Compound  Space group  Method  Calculated largest gap near EF [eV]  Calculated energy gap between occupied and unoccupied states [eV]
CsO  Cmce  DFT-HSE06  3.117  3.117